PBE predicts that NbMoCo6 (P-6m2) (-2.25% uniaxial strain along [0001], other dimensions held) has a spin polarisation near the Fermi level of 8.42 %, an energy relative to the unstrained cell of 9.248 meV/atom and a uniaxial stress, positive in tension of -9.900 GPa. r2SCAN predicts that a two-dimensional crystal of vanadium(IV) selenide has a spin polarisation near the Fermi level of 76.48 %. PBEsol gives manganese monoselenide (P63/mmc) (remark: not the ground state; doubtful) a spin polarisation near the Fermi level of -3.76 %. PBE gives LuCo3P2 (P6/mmm) (remark: doubtful) a spin polarisation near the Fermi level of 22.87 %. PBEsol predicts that Ti3VO6 (R3) (under uniaxial strain of +2.25% in the [11-20] direction) (remark: doubtful: the average over energy may be far from the value at the Fermi level itself, and can even change the other way) has a spin polarisation near the Fermi level of -39.74 %. revTPSS predicts that Sr2TiRuO6 (P4/mmm) (remark: doubtful) has a spin polarisation near the Fermi level of 21.17 % and a largest spin moment on one atom of 0.490 μB. LDA predicts that HfVO4 (Pmc21) ([001] axis strained by +1%, remaining dimensions unchanged) (remark: doubtful) has a spin polarisation near the Fermi level of 48.84 %. PBEsol predicts that IrRh2Co9 (P-62m) ((0001) in-plane biaxial strain of +2.25%) has a spin polarisation near the Fermi level of -31.71 % and a largest spin moment on one atom of 1.796 μB. AM05 gives Sr2FeNiO6 (P4/mmm) (under +3.38% shear between [001] and [100]) (remark: doubtful) a spin polarisation near the Fermi level of -57.79 %. TPSS predicts that Sr2RuHfO6 (P4/mmm) (remark: doubtful) has a spin polarisation near the Fermi level of -79.83 %. PBE gives NiPd (R-3m) (remark: doubtful) a spin polarisation near the Fermi level of -76.69 %. r2SCAN gives Ba2Mn3As2O2 (I4/mmm) (remark: not the ground state) a spin polarisation near the Fermi level of 24.00 % and a largest spin moment on one atom of 3.149 μB. PBEsol predicts that Mn3Co6Zn2Sb (P-3m1) (remark: doubtful: the average over energy may be far from the value at the Fermi level itself, and can even change the other way) has a spin polarisation near the Fermi level of 40.34 %. PBE gives Fe4GeSi3 (R3) (remark: doubtful) a spin polarisation near the Fermi level of -46.18 %. r2SCAN gives Bi2RuAlO6 (P4/mmm) (remark: doubtful) a spin polarisation near the Fermi level of -65.60 % and a largest spin moment on one atom of 0.883 μB. PBEsol predicts that a sheet of VSnSe4 (+0.5% uniaxial strain in its plane, at right angles to a shortest lattice vector) (remark: doubtful) has a spin polarisation near the Fermi level of 49.43 % and a largest spin moment on one atom of 0.830 μB. PBE gives Fe2Co3 (I4/mmm) (remark: doubtful) a spin polarisation near the Fermi level of -60.91 %. LDA gives HfVN2 (P4/mmm) (remark: doubtful) a spin polarisation near the Fermi level of 19.96 % and a largest spin moment on one atom of 0.403 μB. PBE predicts that NbMoO5 (Amm2) (with the lattice vectors of VMoO5) has a spin polarisation near the Fermi level of 21.60 % and a largest spin moment on one atom of 0.265 μB. PBE predicts that FeCo2CSn (P4/mmm) ((001) in-plane biaxial strain of +0.75%) has a spin polarisation near the Fermi level of -6.84 %, a largest spin moment on one atom of 1.388 μB, an energy relative to the unstrained cell of 1.714 meV/atom and a mean in-plane stress, positive in tension of 2.999 GPa. PBEsol predicts that Fe3Ni2 (C2/m) (remark: doubtful) has a spin polarisation near the Fermi level of -43.43 %. PBE predicts that Ti2Cr2AlN3 (P63mc) (-4.5% biaxial strain in the (0001) plane, other dimensions held) (remark: doubtful: a reported test of magnetic order or of stability may not show what is said of it) has a spin polarisation near the Fermi level of 25.95 % and a largest spin moment on one atom of 2.177 μB. PBE gives Sr2MnFeO6 (Fm-3m) (under an applied pressure of 7.5 GPa) (remark: doubtful) a spin polarisation near the Fermi level of 42.88 %. PBE predicts that MnFeCo2 (P2/m) has a spin polarisation near the Fermi level of -8.10 % and a largest spin moment on one atom of 2.584 μB. PBEsol predicts that CoFe (Pm-3m) (at 6 GPa) has a spin polarisation near the Fermi level of -62.01 % and a largest spin moment on one atom of 2.708 μB. Measurements on CoFe (Pm-3m) at ambient pressure find an ordered moment of 2.9 μB (for Fe, ordered alloy, neutron diffraction and magnetometer). PBEsol gives VNbO4 (Cmmm) (remark: doubtful: differences from other cells or methods may come from unequal k-meshes, smearings or other settings) a spin polarisation near the Fermi level of 82.52 %. PBEsol predicts that PdNi2 (P-3m1) (under uniaxial strain of +2% in the [0001] direction) (remark: doubtful) has a spin polarisation near the Fermi level of -76.58 %. PBEsol predicts that CePdAs (P63/mmc) has a spin polarisation near the Fermi level of 89.09 % and a largest spin moment on one atom of 0.811 μB. optB86b-vdW gives Sr2ScReO6 (Fm-3m) ((001) plane strained biaxially by +2.25%, remaining dimensions unchanged) (remark: doubtful) a spin polarisation near the Fermi level of 30.32 % and a largest spin moment on one atom of 0.647 μB. LDA predicts that CrMnV2O8 (C2/m) (+1% biaxial strain in the (001) plane, other dimensions held) has a spin polarisation near the Fermi level of 40.95 %, a largest spin moment on one atom of 3.387 μB, an energy relative to the unstrained cell of 1.532 meV/atom and a mean in-plane stress, positive in tension of 2.766 GPa. LDA gives Fe5Co3B4 (Cm) (-1.6% biaxial strain in the (010) plane) a spin polarisation near the Fermi level of -14.92 %, a largest spin moment on one atom of 1.572 μB, an energy relative to the unstrained cell of 7.276 meV/atom and a mean in-plane stress, positive in tension of -8.576 GPa. PBEsol gives Ni6GaAl (P4/mmm) (under an applied pressure of 1.5 GPa) a spin polarisation near the Fermi level of -39.21 % and a largest spin moment on one atom of 0.245 μB.